Computed values

Task: estimate the LDA result for a neutral Al vacancy defect (5-fold site) in Al11Sr3 in Immm, #71 (42-atom cell).
Answer: DOS within ~0.4 eV of EF 0.416 states/eV per atom

Q: What does PBEsol give for In5Sr in P6/mmm, #191 (remark: doubtful)?
A: The DOS within ~0.4 eV of EF is 0.545 states/eV per atom.

Task: estimate the SCAN+rVV10 result for Sn2In4Au3 in I-4m2, #119 (remark: doubtful).
Answer: DOS within ~0.4 eV of EF 0.328 states/eV per atom

Q: What does LDA give for Ta4GaTe2Se2S4 in Imm2?
A: The DOS within ~0.4 eV of EF is 0.351 states/eV per atom.